Simulation summary

Pd4IrCo3 (No. 164)
functional: r2SCAN meta-GGA
net moment: 1.05 μB/atom

Ti4Co7Ge4 (Fd-3m)
functional: r2SCAN meta-GGA
net moment: 0.33 μB/atom

RhNi15Mg8O24 (No. 35)
functional: r2SCAN+U
net moment: 0.02 μB/atom

strontium metatantalate (No. 139)
functional: r2SCAN meta-GGA
net moment: 0.00 μB/atom

In3CdGeN5 (No. 4)
functional: r2SCAN meta-GGA
net moment: 0.00 μB/atom

AlZn2 (No. 129)
functional: r2SCAN meta-GGA
net moment: 0.00 μB/atom

ScBaKPoO6 (No. 216)
functional: r2SCAN meta-GGA
net moment: 0.00 μB/atom

BeCrV5B7As2O32 (P2)
functional: r2SCAN+rVV10
net moment: 0.00 μB/atom

La2BN3 (No. 14)
functional: r2SCAN meta-GGA
net moment: 0.00 μB/atom

Rh3Bi4 (C2/m)
functional: r2SCAN+rVV10
net moment: 0.00 μB/atom

Al4Au8Ca (No. 139)
functional: r2SCAN meta-GGA
net moment: 0.00 μB/atom

Fe6O7 (No. 1)
functional: r2SCAN+U+rVV10
remark: the magnetic order is undecided
net moment: 0.08 μB/atom

kesterite ZnCu2SiTe4
functional: r2SCAN+rVV10
net moment: 0.00 μB/atom

Ti4Nb2ZnSb (Pmmm)
functional: r2SCAN+rVV10
net moment: 0.00 μB/atom

Ga3Ti2N (No. 164)
functional: r2SCAN+rVV10
net moment: 0.00 μB/atom

BeCu16Y7O32 (No. 1)
functional: HSE06 hybrid DFT
remark: the magnetic order is undecided
net moment: 0.02 μB/atom

Hf13Eu4N21 (No. 12)
functional: r2SCAN meta-GGA
remark: the magnetic order is undecided
net moment: 0.66 μB/atom

TiAlO3 (No. 5)
functional: r2SCAN+U
remark: the magnetic order is undecided
net moment: 0.20 μB/atom

PdMg (No. 62)
functional: DFT-LDA
net moment: 0.00 μB/atom

Bi3Y4Sb (No. 221)
functional: r2SCAN+rVV10
net moment: 0.00 μB/atom

Mg2CdTeSe2 (Pmn21)
functional: r2SCAN+rVV10
net moment: 0.00 μB/atom

W3B2C2 (No. 187)
functional: r2SCAN meta-GGA
net moment: 0.00 μB/atom

YCdO3H3Cl2 (No. 11)
functional: HSE06+D3
net moment: 0.00 μB/atom

NiCaSi2 (No. 63)
functional: DFT (PBEsol)
net moment: 0.00 μB/atom